{"formula": "trigonal Sr3Cr2MoO9", "sg": "P-3m1", "case": "(10-11) surface plane, terminated by a half layer of SrO over CrO2, SrO and MoO2, from the bulk band edges", "xc": "r2SCAN+U", "ionisation energy [eV]": 4.59}
{"formula": "orthorhombic KPrF4", "sg": "Pnma", "case": "(101) surface plane, terminated by F over a half layer of F, K, a half layer of F and Pr, from the bulk band edges", "xc": "r2SCAN meta-GGA", "remark": "4f levels left out", "CBM depth below vacuum [eV]": 0.18}
{"formula": "TbAl2Si2", "sg": "P-3m1", "case": "(0001) surface, ending in Al over Si", "xc": "r2SCAN meta-GGA", "surface energy [J m⁻²]": 0.89}
{"formula": "monoclinic As2S3O12", "sg": "P21/c", "case": "(010) surface plane, terminated by O (out of AsO3) over SO (out of SO4), O (out of SO3), AsO2 (out of AsO3), a half layer of As2O2, O (out of AsO3), SO, SO2 (out of SO3), 3 O (out of SO4), SO4, SO3, SO, AsO2 (out of AsO3) and As2O2", "xc": "r2SCAN+rVV10", "surface energy [J m⁻²]": 0.22}